Simulation summary

* FrCrN2 [Fd-3m], neutral Cr interstitial, 32-atom cell: r2SCAN+rVV10 density of states N(E) averaged over approximately E_F ± 0.4 eV 0.294 states/eV per atom, spin polarisation near the Fermi level 30.64 %, net spin magnetization integrated over the cell 11.78 μ_B, largest atomic spin magnetic moment 2.836 μ_B
* Y2Pt4Al3Ge [P-4m2], neutral Al-on-Pt antisite (site 2 of 3), 30-atom cell: r2SCAN+SOC density of states N(E) averaged over approximately E_F ± 0.4 eV 0.412 states/eV per atom
* BaMg₂AgGe [I4mm]: TM density of states N(E) averaged over approximately E_F ± 0.4 eV 0.458 states/eV per atom
* MgSc₂CSn [P2/m], Ca incorporated on the Mg sublattice, 1 of 6 replaced: DFT (LDA) density of states N(E) averaged over approximately E_F ± 0.4 eV 0.222 states/eV per atom